Simulation summary

Crystal; Case; Functional; Remark; Result
amorphous HfO2 with 6.7 OH per nm²; "reaction [C6H5O3P]H* + Hf(NMe2)4 → [C6H5O3P]Hf(NMe2)3* + HNMe2 (Hf(NMe2)4 = tetrakis(dimethylamido)hafnium) at a full inhibitor layer of phenylphosphonic acid (bound by PhPO3H2 + OH* → PC6H5O3* + H* + H2O; 3.3 per nm²), 1.19 nm² cell, gas at 10 Pa"; transition-state theory on ωB97M-V//r2SCAN+rVV10; "not checked against measurements; one patch of a glass that a learned potential made; the separated products may be too high; with estimated vibrations"; log10 of the desorption rate constant of the gaseous product in s⁻¹ at 250 °C 12.0
W(110) (clean surface); "reaction [C6H5N]H* + Al(iBu)3 → [C6H5N]Al(iBu)2* + isobutane (Al(iBu)3 = triisobutylaluminium) at a full inhibitor layer of aniline (bound by aniline → C6H6N* + ½ H2; 2.7 per nm²), in-plane cell area 1.48 nm², pressure of the gas 10 Pa"; transition-state theory on r2SCAN+rVV10; "not checked against measurements; with estimated vibrations"; "log10 of the desorption rate constant of the gaseous product in s⁻¹ at 250 °C 9.9; log10 of the reaction probability per impingement at T = 250 °C -3.6"
methylated amorphous SiO2 with 2.8 Si-CH3/nm² and 1.4 OH/nm² (model of SiOCH); reaction O-H* + SiH(NMe2)3 → O-SiH(NMe2)2* + HNMe2 (SiH(NMe2)3 = tris(dimethylamino)silane), in-plane cell area 1.45 nm², pressure of the gas 10 Pa; transition-state theory on optB88-vdW//r2SCAN+rVV10; "not checked against measurements; one patch of a glass that a learned potential made; the slab may have a lower form"; log10 of the desorption rate constant of the gaseous product in s⁻¹ at 250 °C 12.7
AlN(0001) surface (3/4 ML NH2 + 1/4 ML NH3 atop Al) bearing N-MoOCl3* formed from N-H* and MoOCl4 with release of HCl; reaction MoOCl3* + H2 → MoHOCl2* + HCl, in-plane cell area 1.00 nm², pressure of the gas 10 Pa; transition-state theory on r2SCAN+rVV10; "not checked against measurements; the polar slab has an unscreened field; the precursor's own reaction is doubtful"; "log10 of the desorption rate constant of the gaseous product in s⁻¹ at 250 °C 11.3; log10 of the reaction probability per impingement at T = 250 °C -11.0"
amorphous TiO2 at 4.1 OH per nm² with surface O-MoO2Br* formed via O-H* + MoO2Br2 → O-MoO2Br* + HBr; reaction MoO2Br* + H2 → MoHO2* + HBr, in-plane cell area 1.46 nm², pressure of the gas 10 Pa; transition-state theory on r2SCAN+rVV10; "not checked against measurements; one patch of a glass that a learned potential made; the precursor's own reaction is doubtful"; "log10 of the desorption rate constant of the gaseous product in s⁻¹ at 250 °C 11.3; log10 of the reaction probability per impingement at T = 250 °C -13.9"
Pt(111) (clean surface); "reaction C6H9* + H2O → hexyne + OH* at a full inhibitor layer of 3-hexyne (bound by hexyne → C6H9* + ½ H2; 3.0 per nm²), in-plane cell area 1.67 nm², pressure of the gas 10 Pa"; transition-state theory on r2SCAN+rVV10; this method missed its lab check on layers' densities and losses; "log10 of the desorption rate constant of the gaseous product in s⁻¹ at 250 °C 0.7; log10 of the reaction probability per impingement at T = 250 °C -20.3"
Si(100)-(2×1) with two H per dimer, one on each dimer atom; "reaction [C4H9O3P]H* + Ru(EtCp)2 → [C4H9O3P]Ru(EtCp)* + EtCpH (Ru(EtCp)2 = bis(ethylcyclopentadienyl)ruthenium) at a full inhibitor layer of butylphosphonic acid (bound by BuPO3H2 + H* → PC4H10O3* + H2; 5.1 per nm²), less one molecule per cell,, in-plane cell area 1.18 nm², pressure of the gas 10 Pa"; transition-state theory on rev-vdW-DF2//r2SCAN+rVV10; "not checked against measurements; with estimated vibrations"; log10 of the desorption rate constant of the gaseous product in s⁻¹ at 250 °C 11.7
Mo(110) (clean surface); "reaction C2H5* → C2H4 + H* at a full inhibitor layer of iodoethane (bound by EtI → C2H5* + I*; 2.6 per nm²), 1.54 nm² supercell"; transition-state theory on r2SCAN+rVV10; this method missed its lab check on layers' densities and losses; log10 of the desorption rate constant of the gaseous product in s⁻¹ at 250 °C 5.9
bare Ru(0001); "reaction [C6H5N]H* + Hf(OtBu)4 → [C6H5N]Hf(OtBu)3* + tBuOH (Hf(OtBu)4 = tetrakis(tert-butoxo)hafnium) at a full inhibitor layer of aniline (bound by aniline → C6H6N* + ½ H2; 1.9 per nm²), 1.57 nm² cell, gas at 10 Pa"; transition-state theory on optB88-vdW//r2SCAN+rVV10; "not checked against measurements; with estimated vibrations"; "log10 of the desorption rate constant of the gaseous product in s⁻¹ at 250 °C 9.1; log10 of the reaction probability per impingement at T = 250 °C -0.9"
amorphous Ta2O5 film surface with an areal OH density of 4.7/nm²; "reaction [C2H3O2]H* + Ru(EtCp)2 → [C2H3O2]Ru(EtCp)* + EtCpH (Ru(EtCp)2 = bis(ethylcyclopentadienyl)ruthenium) at a full inhibitor layer of acetic acid (bound by AcOH + OH* → C2H3O2* + H2O; 3.9 per nm²), in-plane cell area 1.27 nm², pressure of the gas 10 Pa"; transition-state theory on ωB97M-V//r2SCAN+rVV10; "not checked against measurements; one patch of a glass that a learned potential made; the reference layer relaxed to a lower form; the slab has a lower form; with estimated vibrations"; log10 of the desorption rate constant of the gaseous product in s⁻¹ at 250 °C 12.0
adsorbate-free (111) surface of CoSi2 whose outermost trilayer is Si-Co-Si; "reaction [C4H9S]* + HfCl4 → Cl* + [C4H9S]HfCl3 at a full inhibitor layer of butanethiol (bound by BuSH → C4H9S* + H*; 3.6 per nm²), less one molecule per cell,, in-plane cell area 1.10 nm², pressure of the gas 10 Pa"; transition-state theory on r2SCAN+rVV10; "not checked against measurements; with estimated vibrations"; "log10 of the desorption rate constant of the gaseous product in s⁻¹ at 250 °C 4.2; log10 of the reaction probability per impingement at T = 250 °C -9.6"
Cu(111) (clean surface); "reaction [CH3S]* + Ru(tmm)(CO)3 → [CH3S]Ru(tmm)(CO)2* + CO (Ru(tmm)(CO)3 = tricarbonyl(trimethylenemethane)ruthenium) at a full inhibitor layer of methanethiol (bound by MeSH → CH3S* + ½ H2; 6.1 per nm²), less one molecule per cell,, in-plane cell area 1.48 nm², pressure of the gas 10 Pa"; transition-state theory on optB88-vdW//r2SCAN+rVV10; "not checked against measurements; the separated products may be too high; with estimated vibrations"; log10 of the desorption rate constant of the gaseous product in s⁻¹ at 250 °C 7.7